First-principles data

## a free-standing (110) film of 4 cation layers cut from tetragonal (P42/nmc) Hf0.5Zr0.5O2, indexed on a 3.6 × 3.6 × 5.2 Å cell, Hf and Zr in alternate planes, bare, held to its symmetry
HSE06 on r2SCAN+rVV10 geometries results
remark: this method missed its lab check; keeps its phase only while its symmetry is held; the k-mesh can miss a band edge
depth of the bulk valence band maximum below the average of the two surface vacuum levels: 9.05 eV

## free-standing TiO2(101) thin film (rutile, P42/mnm, 6 cation layers), (2×1) cell, 5 H2O(ads)/50 Å² on each side
r2SCAN+rVV10 results
remark: the same calculation in HSE06 missed its lab check; some molecules are loosely bound and turn easily; sensitive to the arrangement of H; the k-mesh can miss a band edge
bulk-referenced ionization potential on the side with the higher vacuum level: 6.13 eV
bulk-referenced IP of the surface with the lower vacuum energy: 5.86 eV

## a free-standing (-101) film of 8 cation layers cut from monoclinic (P21/c) ZrO2, with 1 × (O replaced by 2 Cl) on each face per 35 Å² cell
r2SCAN+rVV10 results
remark: the same calculation in HSE06 missed its lab check; the k-mesh can miss a band edge
depth of the bulk valence band maximum below the average of the two surface vacuum levels: 9.00 eV

## isolated slab with 6 metal-atom layers built from bulk antipolar Pbca HfO2 in the (100) orientation, indexing cell 10.0 Å × 5.2 Å × 5.0 Å, O-to-NH substitution density of 2 per 26 Å² per side
HSE06 on r2SCAN+rVV10 geometries results
remark: not checked against measurements; sensitive to the arrangement of H; the k-mesh can miss a band edge
mean IE of the two faces: 6.18 eV
electron affinity E_vac − E_C (avg. of both sides): 1.58 eV
theoretical energy band gap (counting any surface states): 4.60 eV